compound; space group; system; method; remark; VBM depth below vacuum [eV]; observed
CuAlSe₂ (copper aluminum diselenide); R3m; (112̄0) slab, 7.9 Å film; HSEsol; doubtful: this k-mesh is coarse for a metal; 5.97; -
SrIn2SnO6; -; (11-20) film, about 11 Å thick (on the ordered crystal's own axes), with Se for the outermost O; DFT-HSE06; -; 6.93; -
Cu2TeSe3; Cc; (010) surface, 11.4 Å film; DFT-PBEsol; -; 4.71; -
Cs₂MgCl₄(001) surface; I4/mmm; 8.4 Å film; rev-vdW-DF2; -; 5.81; -
TlAt; Fm-3m; (001) surface, 14.0 Å film; PBEsol+SOC; -; 4.59; -
Mg₂GeO₄ (magnesium orthogermanate); Pbam; (010) slab, 9.0 Å film; DFT-r2SCAN; -; 6.75; -
RbKS(100) surface; Pnma; 12.2 Å film; r2SCAN+D4+SOC; -; 2.64; -
RbICl(100) surface; P1̄; 9.1 Å film; DFT-PBEsol; -; 5.33; -
Pb₃Sn₂S₂Te₃(010) surface; Cm; 4.4 Å film; DFT (LDA); -; 4.91; -
GeP; R-3m; sheet, 1 layer; optB86b-vdW; -; 5.92; -
Li₂S (lithium sulfide); P6₃/mmc; (112̄0) slab, 5.8 Å film; DFT-PBEsol; -; 5.01; -
MgZn2Te3; C2221; (110) surface, 11.8 Å film; DFT-r2SCAN; -; 5.85; -
CdSe (cadmium selenide); P4₂/mnm; (100) slab, 11.1 Å film; HISS; -; 6.59; CdSe (P63mc): ionisation energy = 6.65 eV
ordered Ga₀.₂₅Al₀.₇₅P₀.₅As₀.₅(112̄0) surface; P3m1; 9.8 Å film; DFT-r2SCAN; -; 5.68; -
VAlF₅(001) surface; Immm; 3.8 Å film; PBEsol+U; -; 8.24; -
NiSnO3; R-3; (0001) surface, 9.2 Å film; WC; -; 5.44; -
CdZn3Se2Te2; R3m; (11-20) surface, 6.3 Å film; HISS; -; 6.25; -
BeCN₂(100) surface; I4̄m2; 14.8 Å film; DFT (LDA); -; 6.18; -
Ba2NiF6; -; (0001) film, about 9 Å thick (on the ordered crystal's own axes); TASK; -; 3.93; -
ordered BiSbS₁.₅Se₁.₅; -; two-dimensional structure; BEEF-vdW; doubtful; 5.83; -
Ag₂HgGeSe₂Te₂(110) surface; Fmm2; 12.3 Å film; DFT-HSE06; doubtful: the cells may differ in a second way, such as a distortion that only some of them made, so their differences needn't come from the stated change; 6.02; -
ordered Mg₀.₂Zn₀.₈O(010) surface; Immm; 6.4 Å film; DFT-r2SCAN; -; 5.12; -
ordered Mg₀.₄Cd₀.₆S₀.₂Te₀.₈(112̄0) surface; R3m; 4.5 Å film; HISS; -; 6.44; -
Zn₂GaPN₄(100) surface; I4̄; 4.5 Å film; DFT-r2SCAN; -; 5.60; -